DFT results

Experimentally, CoFe (ordered CsCl type, Pm-3m) has an ordered moment of 3.05 μB (for Fe, approximate). When CoFe in R-3m is calculated with PBEsol, the density of electronic states g(E) within roughly 0.2 eV on either side of the Fermi level is 1.337 states/eV per atom, the Fermi velocity averaged over the Fermi surface is 2.682 10⁵ m/s, the degree of spin polarisation around EF is -21.96 % and the highest spin moment of any atom is 2.259 μB.

We ran r2SCAN on tetragonal AgO in P4_2/mmc, no. 131 (biaxial ε∥ = -1.6%, (001) plane) and found that its density of electronic states g(E) within roughly 0.2 eV on either side of the Fermi level is 0.461 states/eV per atom, its Fermi velocity averaged over the Fermi surface is 3.435 10⁵ m/s, its energy relative to the unstrained structure is 2.818 meV/atom and its average in-plane stress (tensile positive) is -1.688 GPa.

When trigonal Ni4Ag5Sn3 in P3m1, no. 156 (pressure: 4.5 GPa) is calculated with PBEsol, the length of lattice vector a is 4.382 angstrom, the unit-cell edge length c is 10.90 angstrom, the calculated density is 10.36 g/cm^3, the nearest-neighbor distance averaged over all atoms is 2.596 angstrom, the d_min(Ag–first shell) is 2.572 angstrom and the longest Ag bond length in the first coordination shell is 3.416 angstrom.

When rhombohedral MgScAlO4 in R3m, no. 160 (uniaxially strained by -1.6% along [11-20]) is calculated with LAK, the computed energy gap is 5.28 eV.